compound & space group & method & formation enthalpy [eV per atom] \\
\hline
PtMo₂W & P4/mmm, No. 123 & PW91 & -0.1 \\
W₂Mo & P3̄m1, No. 164 & PET-OMat-S (machine-learned potential) & 0.0 \\